DFT results

GGA-PBEsol gives Ga3Cd2 [R-3m] (remark: without LO-TO splitting) a top optical phonon of 127 cm⁻¹.